DFT results

Within r2SCAN+D3(BJ)-ATM+SOC, the Ga_Al defect (site 6 of 7) in Al4Mo (Cm, no. 8) (site fraction 1/24) is found to have a DOS within ~0.4 eV of EF of 0.335 states/eV per atom.

Within vdW-DF-cx, OsMn5 (P1, no. 1) is found to have a DOS within ~0.4 eV of EF of 1.284 states/eV per atom.

Within BEEF-vdW, the Mo_Fe defect (site 2 of 4) in Co3Fe5B8 (Cm, no. 8) (site fraction 1/10) is found to have a DOS within ~0.4 eV of EF of 0.724 states/eV per atom, a spin polarization P close to the Fermi level of -42.53 %, a net spin magnetic moment per cell of 10.41 Bohr magnetons and a largest on-site spin moment of 1.462 Bohr magnetons.

Within HSE12s, La3Ir3Ga2 (Cmcm) is found to have a DOS within ~0.4 eV of EF of 0.509 states/eV per atom.

Within rMS-RPBEl, Pt substituting for Pd (4-fold site) in BaPd2P2 (Cmme) (1 in 12) (remark: doubtful: the cells may differ in a second way, such as a distortion that only some of them made, so their differences needn't come from the stated change) is found to have a DOS within ~0.4 eV of EF of 0.429 states/eV per atom.

Sn2TaSSe5 (P3m1, no. 156) was studied in optB88-vdW, where its DOS within ~0.4 eV of EF equals 0.280 states/eV per atom.

Within DFT-LDA, a neutral Cu-on-Sb antisite (site 1 of 3) in Cu11Sb3 (Pm) (28-atom cell) is found to have a DOS within ~0.4 eV of EF of 0.277 states/eV per atom.

FeCaPN (P4/nmm, no. 129) was studied in rev-vdW-DF2, where its DOS within ~0.4 eV of EF equals 0.378 states/eV per atom.

The Se_O defect in ScGeO (P4/nmm, no. 129) (site fraction 1/8) was studied in DFT (r2SCAN), where its DOS within ~0.4 eV of EF equals 0.211 states/eV per atom.

The Nb_Sb defect (site 3 of 3) in δ-Sb2Te (site fraction 1/24) was studied in OFR2, where its DOS within ~0.4 eV of EF equals 0.333 states/eV per atom.

Ni9ZrMg2 (R-3m, no. 166) was studied in DFT (PBEsol), where its DOS within ~0.4 eV of EF equals 1.020 states/eV per atom.

Within OFR2, Sr5Al6 (P-6m2) is found to have a DOS within ~0.4 eV of EF of 0.583 states/eV per atom.

Within hybrid DFT (HSE06), the Fe_Pt defect in Cu3Au-type InPt3 (site fraction 1/24) is found to have a DOS within ~0.4 eV of EF of 0.414 states/eV per atom, a spin polarization P close to the Fermi level of -13.36 %, a net spin magnetic moment per cell of 6.777 Bohr magnetons and a largest on-site spin moment of 3.808 Bohr magnetons.

Within r2SCAN-L, Ag2Sc2CdInAl2 (Cmmm) is found to have a DOS within ~0.4 eV of EF of 0.623 states/eV per atom.

AgPdPt2Sc4 (R-3m, no. 166) was studied in r2SCAN+D3(BJ)-ATM, where its DOS within ~0.4 eV of EF equals 0.634 states/eV per atom.

Ba2Ta5Nb3O12 (Fmmm) was studied in DFT (r2SCAN), where its DOS within ~0.4 eV of EF equals 0.195 states/eV per atom and its ΔH_mix relative to BaNb4O6 (P4/mmm) and BaTa4O6 (P4/mmm) equals -5.986 meV atom⁻¹.